Calculated properties

Task: estimate the HSE06 result for Sr2TiMoO6 [P4/mmm] (remark: doubtful: a missing or small moment may come from starting with too little spin, or none).
Answer: calculated band gap Eg 0.0 eV

Task: estimate the rVV10 result for Pd4SeS7 [P3m1].
Answer: average volume per atom 19 Å^3/atom

Q: What does PBEsol give for ZrSrAs2O8 [C2/m]?
A: The calculated band gap Eg is 3.2 eV.

Task: estimate the r2SCAN-L result for a neutral Sr interstitial (Sr_i) in Pd6Ca8Sr [R-3] (cell size N_atoms = 30).
Answer: density of states within about 0.4 eV of the Fermi energy 0.457 states/eV per atom

Task: estimate the r²SCAN result for a neutral Au vacancy (V_Au) in In2AuTi [P4/mmm] (32-atom host supercell, chemical potentials taken from the elemental phases).
Answer: formation energy E_f 1.3 eV

Task: estimate the PBEsol result for Ga substituting for As (site 1 of 3) in CuGe3As4 [Pmn21] (1 in 16).
Answer: density of states within about 0.4 eV of the Fermi energy 0.296 states/eV per atom

Task: estimate the HSEsol result for a (001)-oriented PtSrH4 surface [Immm] (10.5 Å slab).
Answer: CBM depth below vacuum 4.0 eV

Q: What does r²SCAN give for a Co dopant on a Fe site (Co_Fe) in FeScGe [P4/nmm] (1/8 substitution) (remark: doubtful)?
A: The substitution energy is 0.1 eV.